Simulation summary

According to r2SCAN+rVV10, the CrTa2Se6 (10-1) surface (C2/m) (terminated by a half layer of Se over Se, Ta, a half layer of Se and Cr) has a directionally averaged tensile surface stress of 0.3 N/m. According to r2SCAN, the MgHfN2 (10-14) surface (R-3m) (terminated by MgHfN2 over MgHfN2) has a directionally averaged tensile surface stress of 3.3 N/m. According to r2SCAN, the Heusler YAg2In (100) surface (terminated by a half layer of Ag over YIn) has a directionally averaged tensile surface stress of 1.1 N/m. At the r2SCAN level, the B19 NbPt (101) surface (terminated by Nb over Pt) shows a directionally averaged tensile surface stress of 0.8 N/m. According to r2SCAN, the LaPd2SbP (001) surface (P4/nmm) (terminated by a half layer of Pd over Sb) has a directionally averaged tensile surface stress of 0.7 N/m. According to r2SCAN, the TaMoN (101) surface (P4/nmm) (terminated by Ta over MoN) has a directionally averaged tensile surface stress of 1.7 N/m. At the r2SCAN level, the ThPt2Ge2 (112) surface (P4/nmm) (terminated by PtGe over Th2Pt2Ge2) shows a directionally averaged tensile surface stress of 1.5 N/m. According to r2SCAN, the NaNbS2 (10-10) surface (P6_3/mmc) (terminated by S over NaNb) has a directionally averaged tensile surface stress of 0.4 N/m.